| Formula | Space group | Functional | Result |
|---|---|---|---|
| Ca2NiCu | Amm2 | DFT (r2SCAN) | hyperbolic bandwidth 0.00 eV; average interband ε₂ between 800 and 2500 nm 28 |
| monoclinic Y8IrGa2 | C2/m | DFT (r2SCAN) | reflectance at 450 nm 48 %; reflectance at 550 nm 52 %; reflectance at 633 nm 54 %; reflectance at 650 nm 55 % |
| triclinic La5MnOs3O16 | P-1 | r2SCAN+U | K/μ 2.44; longitudinal elastic wave velocity (vl) 5.38 km s⁻¹; speed of sound (transverse waves) 2.77 km s⁻¹; mean sound velocity vm 3.10 km s⁻¹; θD 393 K; minimum lattice thermal conductivity 1.1 W m⁻¹ K⁻¹ |
| RbBiP2S6 | P21 | r2SCAN+rVV10 shifted to the HSE06 gap | n (λ = 589 nm, E at 18° to a) 2.64; refractive index along the b axis at 589 nm 2.66; RI at 589 nm (21° from the c axis) 2.70 |
| orthorhombic Sr2Rh2Ge | Fdd2 | DFT (r2SCAN) | number of electrons in occupied 4d states per Rh atom 8.7; barycentre of the filled part of the Rh 4d band referenced to the Fermi energy -1.93 eV; number of electrons in occupied 4s states per Ge atom 1.5; barycentre of the filled part of the Ge 4s band referenced to the Fermi energy -8.94 eV; number of electrons in occupied 4p states per Ge atom 3.2; barycentre of the filled part of the Ge 4p band referenced to the Fermi energy -2.92 eV |
| tetragonal LaGaO3 | P4/mbm | DFT (r2SCAN) | mh* (ab plane) 1.1 mₑ; c-axis hole mass mh,c 1.4 mₑ |
| K2PbCdCl6 | P4mm | r2SCAN+rVV10 shifted to the HSE06 gap | E_onset (direct absorption, α = 1/μm) 4.09 eV; computed offset of the absorption onset above the band gap 0.73 eV; E_onset (direct absorption, α = 10/μm) 4.17 eV; α_dir(589 nm) 0.00 per μm; photovoltaic efficiency limit of a 0.5 μm film from direct optical transitions 0.0 % |
| Ba3Si2B6O16 | P-1 | DFT (r2SCAN) | average Bader volume per Ba atom 23.1 Å3; average Bader volume per Si atom 2.8 Å3; average Bader volume per B atom 1.3 Å3; average Bader volume per O atom 14.2 Å3 |